Calculated properties

Compound, Case, Theory, Remark, "Lowest resonant phonon-scattering frequency (sharp or broad, from the scattering phase shifts) [THz]"
zinc-blende Ge₀.₅Si₀.₅, "zinc interstitial defect (Znᵢ), ordered structure, neutral charge state", r²SCAN + T-matrix, "not checked against measurements; the real, disordered material conducts heat much less well", 2.3